First-principles data

1. BaPtAs$_{2}$O$_{8}$ (P-3): r²SCAN C$_{11}$ 114 GPa, C$_{12}$ 36.3 GPa, C$_{13}$ 38.6 GPa, C$_{33}$ 72.6 GPa, C$_{44}$ 43.9 GPa, C$_{14}$ 7.5 GPa
2. Ir$_{5}$V$_{2}$Ti (Pbam): r²SCAN theoretical band gap with SOC 0.00 eV
3. AuCs$_{5}$Br$_{4}$ (I4/mmm): r2SCAN with spin–orbit coupling valence-band spin splitting 0.00 meV, spin-splitting coefficient α$_{VB}$ 0.00 eV Å, magnitude of the conduction-band spin splitting 0.00 meV, spin-splitting coefficient α$_{CB}$ 0.00 eV Å
4. Ta$_{4}$Sr$_{3}$O$_{12}$ (Im-3): r²SCAN tantalum 5d occupation number per atom 2.6, barycentre of the filled part of the Ta 5d band referenced to the Fermi energy -6.61 eV, oxygen 2p occupation number per atom 5.0, barycentre of the filled part of the O 2p band referenced to the Fermi energy -6.19 eV
5. Pt$_{8}$PdW$_{2}$ (C2/m): r²SCAN V/N 15.3 Å^3/atom
6. Ru$_{2}$Sm$_{3}$Ge$_{2}$ (Pbcm): r²SCAN Fermi-level DOS projected onto Sm 5d orbitals (per eV per Sm atom) 0.31, Fermi-level DOS projected onto Ru 4d orbitals (per eV per Ru atom) 0.39, Fermi-level DOS projected onto Ge 4s orbitals (per eV per Ge atom) 0.015, Fermi-level DOS projected onto Ge 4p orbitals (per eV per Ge atom) 0.22
7. AuPt$_{2}$Hf (Pmmn): r²SCAN imaginary dielectric function ε$_{2}$ (interband only) at 3 eV 17, imaginary dielectric function ε$_{2}$ (interband only) at 5 eV 13
8. MnBa$_{2}$Te$_{2}$F$_{2}$ (P-4m2): r2SCAN+rVV10 shortest Ba–F bond length 2.65 Å, shortest Mn–Te bond length 2.73 Å